formula; symmetry; case; theory; remark; result
scandium oxychloride (ScOCl); No. 59; -; HSE06+D3(BJ); doubtful; electron effective mass 1.42 electron masses
VCoGe; I4mm; -; hybrid DFT (HSE06); -; "density of states within about 0.2 eV of the Fermi level 0.478 states/eV per atom; mean Fermi velocity 1.963 10⁵ m/s"
Pb7SnIr2; No. 8; -; rSCAN; -; density of states within about 0.2 eV of the Fermi level 0.393 states/eV per atom
ZnMg4S5; No. 160; -0.75% uniaxial strain along [11-20]; DFT-LDA; -; hole mass (harmonic mean over directions) 0.673 m_e
Nb3B4; Immm; +2.4% biaxial strain in the (010) plane; vdW-DF; -; density of states within about 0.2 eV of the Fermi level 0.303 states/eV per atom
Rh8V; No. 139; -; r2SCAN+D3(BJ); -; density of states within about 0.2 eV of the Fermi level 0.998 states/eV per atom
dibarium trisilicate (Ba2Si3O8); No. 4; -; DFT (PBEsol); -; electron effective mass 0.45 electron masses
TaZrSrBaO6; No. 119; -; r2SCAN+D3(BJ)-ATM; -; density of states within about 0.4 eV of the Fermi level 0.195 states/eV per atom
In3B4N4P3; R3m; -; vdW-DF-cx; -; density of states within about 0.4 eV of the Fermi level 0.127 states/eV per atom
Hf3S; P6322; -; DFT (PBEsol); -; formation energy -0.7 eV per atom
Hf2Ti3Cr2N7; No. 160; -; PET-OMat-S (machine-learned potential); -; bulk modulus 244 GPa
WCrMo; No. 115; -; BLYP; -; density of states within about 0.4 eV of the Fermi level 1.225 states/eV per atom
TaHfScO6; No. 163; -0.75% biaxial strain in the (0001) plane; DFT (r2SCAN); -; "energy relative to the unstrained cell 1.878 meV/atom; mean in-plane stress, positive in tension -3.106 GPa"
FeNaO3; No. 148; -; LAK; doubtful: it includes the strain energy of another functional's geometry; formation energy -1.5 eV per atom
B2 CuPd; -; -; WC; doubtful: the average over energy may be far from the value at the Fermi level itself, and can even change the other way; density of states within about 0.2 eV of the Fermi level 1.030 states/eV per atom
Ir4Sb4TeS3; No. 146; on the lattice of Ir4Bi4TeS3; revPBE0; -; "onset of strong absorption (10 per μm) 2.807 eV; reflectance at 589 nm 35.88 %; refractive index at 589 nm 3.988; extinction coefficient at 589 nm 0.000; refractive index at 193 nm 2.210; extinction coefficient at 193 nm 2.835"
Sn2AuNi3; No. 191; -; PET-OMat-S (machine-learned potential); without LO-TO splitting; highest zone-center phonon 253 cm⁻¹
MgZn2SeTe2; Immm; -; HSEsol; -; computed band gap 0.0 eV
GaFe6Ge; No. 123; +1.5% biaxial strain in the (001) plane; PBEsol+DMFT; -; computed band gap 0.0 eV
caesium oxide (Cs2O); -; free-standing 2D crystal; DFT (PBEsol); -; ionization energy 1.9 eV
In3Fe; No. 136; -; r2SCAN-L; doubtful: it includes the strain energy of another functional's geometry; formation energy 0.1 eV per atom
Sn3Ge3Cl16; No. 1; +3% uniaxial strain along [100]; hybrid DFT (HSE06); -; electron effective mass 1.25 electron masses
Ir3Nb; No. 221; -; MS2; -; "density of states within about 0.2 eV of the Fermi level 0.366 states/eV per atom; mean Fermi velocity 6.191 10⁵ m/s"
vanadium ditelluride (VTe2); No. 58; -; PBEsol+SOC; not the ground state; magnetic moment 0.0 μB per atom